DFT results

## Rb2K2OBr2 (space group I4/mmm)
HSE06 results
mean electron mass: 0.40 m_e

## K2SiF2Br2Cl2 (space group Fmmm, No. 69)
r2SCAN results
mean electron mass: 0.58 m_e

## Zr6N6TeS2 (space group P-31m, No. 162)
LDA results
remark: doubtful: the gap is so narrow that the bands may be inverted
mean electron mass: 0.42 m_e

## BiTe2 (space group C2/m, No. 12), 2D sheet, 3L
r²SCAN+D3(BJ) results
remark: doubtful
mean electron mass: 0.41 m_e

## Cu2HgSiS4 (space group I-42m, No. 121)
PBEsol results
mean electron mass: 0.13 m_e

## AlOCl (space group Pca21, No. 29)
r²SCAN+rVV10 results
mean electron mass: 0.48 m_e

## AgHg2AlTe4 (space group I-42m, No. 121)
r2SCAN results
mean electron mass: 0.05 m_e

## SrAgO2 (space group C2/m, No. 12)
rSCAN results
mean electron mass: 0.49 m_e

## Cd2Zn8Se3S5Te2 (space group C2, No. 5)
PBEsol results
mean electron mass: 0.11 m_e

## SrS2O6 (space group R3, No. 146)
PBEsol+D3(BJ) results
mean electron mass: 0.87 m_e

## Cd4O2SeS (space group I-4, No. 82)
HSE06 results
mean electron mass: 0.13 m_e

## CaAlSiO4F (space group C2/c)
HSE06 results
mean electron mass: 0.47 m_e

## Pt2Te2Se3S5 (space group P1, No. 1)
AK13 results
remark: doubtful
mean electron mass: 0.56 m_e

## LiTl2GaF6 (space group P-3m1, No. 164)
HSEsol results
mean electron mass: 0.55 m_e

## Ga8S8TeSe3 (space group Pmm2)
r2SCAN results
mean electron mass: 0.47 m_e

## ZrTeS4 (space group P2/m), sheet, 3 layers
r²SCAN+D3(BJ) results
remark: doubtful
mean electron mass: 0.41 m_e

## RbAuSeS2 (space group C2/c)
PBEsol results
mean electron mass: 0.48 m_e

## In2GaAlSe6 (space group C2/c, No. 15)
PBEsol results
mean electron mass: 0.12 m_e

## Ta2WMoO11 (space group R3m, No. 160), 2D sheet, 2L
HISS results
mean electron mass: 0.60 m_e

## Li4Al3GaSe8 (space group I-4m2, No. 119)
PBEsol results
mean electron mass: 0.21 m_e

## CaZrSiGeO7 (space group P1, No. 1)
r2SCAN results
mean electron mass: 0.58 m_e

## Li4Cd2Si2SeS5Te2 (space group P1, No. 1)
PBEsol results
mean electron mass: 0.24 m_e

## SiGe3C4 (space group Amm2)
HSE12 results
remark: doubtful
mean electron mass: 0.34 m_e

## LiScI4 (space group C2/m, No. 12), 2D sheet, 2L
r²SCAN+D3(BJ) results
remark: doubtful
mean electron mass: 0.84 m_e